First-principles data

Calculations on BaNb2O3(PO4)2 (R-3m) with r²SCAN shifted to the HSE06 gap yield a photon energy at which the direct absorption coefficient reaches 1 μm⁻¹ of 3.79 eV, a theoretical onset energy in excess of the band gap Eg of 0.28 eV, a photon energy at which the direct absorption coefficient reaches 10 μm⁻¹ of 4.37 eV, an α at 589 nm (direct transitions only) of 0.00 per μm and an ideal PCE at 0.5 μm absorber thickness (direct transitions only) of 0.3 %.
Calculations on KHC3O2 (P21/c) with r²SCAN shifted to the HSE06 gap yield a photon energy at which the direct absorption coefficient reaches 1 μm⁻¹ of 2.78 eV, a theoretical onset energy in excess of the band gap Eg of 0.03 eV, a photon energy at which the direct absorption coefficient reaches 10 μm⁻¹ of 2.82 eV, an α at 589 nm (direct transitions only) of 0.00 per μm and an ideal PCE at 0.5 μm absorber thickness (direct transitions only) of 5.9 %.
Calculations on KZnP3O9 (R3) with r²SCAN shifted to the HSE06 gap yield a photon energy at which the direct absorption coefficient reaches 1 μm⁻¹ of 7.72 eV, a theoretical onset energy in excess of the band gap Eg of 0.61 eV, a photon energy at which the direct absorption coefficient reaches 10 μm⁻¹ of 8.84 eV, an α at 589 nm (direct transitions only) of 0.00 per μm and an ideal PCE at 0.5 μm absorber thickness (direct transitions only) of 0.0 %.
Calculations on NiMnF6 (R-3) with r²SCAN+U shifted to the HSE06 gap yield a photon energy at which the direct absorption coefficient reaches 1 μm⁻¹ of 4.35 eV, a theoretical onset energy in excess of the band gap Eg of 0.68 eV, a photon energy at which the direct absorption coefficient reaches 10 μm⁻¹ of 4.45 eV, an α at 589 nm (direct transitions only) of 0.00 per μm and an ideal PCE at 0.5 μm absorber thickness (direct transitions only) of 0.0 %.
With r²SCAN shifted to the HSE06 gap, we obtain for LiAc(CN2)2 (P21/m) a photon energy at which the direct absorption coefficient reaches 1 μm⁻¹ of 4.93 eV, a theoretical onset energy in excess of the band gap Eg of 0.45 eV, a photon energy at which the direct absorption coefficient reaches 10 μm⁻¹ of 5.47 eV, an α at 589 nm (direct transitions only) of 0.00 per μm and an ideal PCE at 0.5 μm absorber thickness (direct transitions only) of 0.0 %.
With r²SCAN shifted to the HSE06 gap+SOC, we obtain for Ba2PoF8 (Imm2) a photon energy at which the direct absorption coefficient reaches 1 μm⁻¹ of 5.32 eV, a theoretical onset energy in excess of the band gap Eg of 0.05 eV, a photon energy at which the direct absorption coefficient reaches 10 μm⁻¹ of 5.40 eV, an α at 589 nm (direct transitions only) of 0.00 per μm and an ideal PCE at 0.5 μm absorber thickness (direct transitions only) of 0.0 %.
Calculations on K2Tl2PbCl6 (C2/m) with r²SCAN+rVV10 shifted to the HSE06 gap yield a photon energy at which the direct absorption coefficient reaches 1 μm⁻¹ of 4.25 eV, a theoretical onset energy in excess of the band gap Eg of 0.12 eV, a photon energy at which the direct absorption coefficient reaches 10 μm⁻¹ of 4.53 eV, an α at 589 nm (direct transitions only) of 0.00 per μm and an ideal PCE at 0.5 μm absorber thickness (direct transitions only) of 0.0 %.
With r²SCAN shifted to the HSE06 gap, we obtain for YbCl2 (Pbca) a photon energy at which the direct absorption coefficient reaches 1 μm⁻¹ of 3.84 eV, a theoretical onset energy in excess of the band gap Eg of 0.30 eV, a photon energy at which the direct absorption coefficient reaches 10 μm⁻¹ of 3.93 eV, an α at 589 nm (direct transitions only) of 0.00 per μm and an ideal PCE at 0.5 μm absorber thickness (direct transitions only) of 0.3 %.